Computed values

Formula  Space group  System  Functional  Remark  Result
ScNi8Au3  R3m  neutral V_Ni (site 2 of 4), supercell size: 36 atoms, reference: pure elements  GGA-PBEsol  -  energy of formation 1.17 eV
BaMgCu2 (11-20)  R-3m  film 6.8 angstroms in thickness  r2SCAN+SOC  doubtful  mean density of states in a window of roughly ±0.2 eV centred on E_F 0.489 states/eV per atom
TaN  I41md  (110) surface, 17.4 Å film  HSE06  -  CBM depth below vacuum 2.36 eV
B1 YSe (001)  -  film 5.7 angstroms in thickness  LDA  doubtful: it includes the strain energy of another functional's geometry  surface formation energy 0.66 J/m²
MgNiSi3  I4mm  neutral Si_Mg, supercell size: 25 atoms, reference: pure elements  r²SCAN  -  energy of formation 1.62 eV
K2Cd2STe2  C2/m  -  GGA-PBEsol  -  electron effective mass m* 0.18 m_0
Sr5Bi2O2  P4/mmm  -  HSE06  -  calculated largest energy gap near the Fermi level 1.198 eV; calculated HOMO-LUMO energy gap ΔE_HL 1.198 eV
Sc2PdAg  P4/mmm  neutral Sc_Ag, supercell size: 32 atoms, reference: pure elements  GGA-PBEsol  -  energy of formation 1.24 eV
Sc3Ag2Ga4 (001)  C2/m  film 7.3 angstroms in thickness  r²SCAN  -  mean density of states in a window of roughly ±0.2 eV centred on E_F 0.637 states/eV per atom
ordered In0.5Al0.5Sb  P-4m2  -  r²SCAN  -  ΔE_f -0.24 eV per atom
CoCu3Al6 (11-20)  P3m1  film 4.1 angstroms in thickness  r2SCAN+rVV10  -  WF 4.68 eV
Au3Ag2CuIn2  Cm  -  GGA-PBEsol  -  lowest Γ-point phonon frequency excluding acoustic modes (imaginary reported as negative) 28.67 cm-1